Calculations on Lu2SeS2 (space group Fddd) with HSE06 yield a calculated least direct gap of 2.15 eV and a calculated band gap with spin-orbit coupling of 2.09 eV.

Calculations on brucite MDH (space group #164) with HSE06 yield a calculated least direct gap of 6.33 eV.

Calculations on PbTi2O6 (space group #162) with HSEsol yield a calculated least direct gap of 3.06 eV, a calculated band gap with spin-orbit coupling of 2.65 eV and a density of 6.68 g/cm³.

Calculations on TiSi2O6 (space group #15) with HSE06 yield a calculated least direct gap of 5.35 eV and a density of 3.17 g/cm³.